r2SCAN meta-GGA gives Ag2Cl2S2Sn (R-3m, #166) a calculated band gap Eg of 0.0 eV.
r2SCAN's bands fitted to HSE06's (with spin-orbit coupling) predicts that ordered Hg0.5Zn0.5Te (Pna21, #33) has a band-gap energy of the bands employed, from HSE06 with spin-orbit coupling (SOC) of 0.72 eV.
r2SCANh gives Cd2P4SiSn (I-4, #82) a net magnetization of 0.0 μB/atom.
r2SCAN meta-GGA predicts that the (100) facet of Ba2O5W (P4mm, #99) (remark: perhaps lowered by a distortion) has a surface energy σ of 0.6 J m-2.
r2SCAN meta-GGA predicts that Li3Sn3Ge2 (P63/mcm) has an average volume per atom of 20 Å³/atom.
r2SCAN+U predicts that molybdic anhydride (P21, #4) (temperature: 300) has a κL along c at 300 K (r2SCAN+U, phonon BTE) of 3.20 W/(m K).
r2SCAN meta-GGA predicts that the (110) facet of sillenite-type AlBi12O20 has a work function φ of 5.2 eV.
r2SCAN meta-GGA gives BaK2S3SeSn (Cc, #9) a density ρ of 3.56 g/cm3, an E_hull (compound itself excluded from the hull) of 1 meV per atom and an energy of cohesion of 3.73 eV/atom.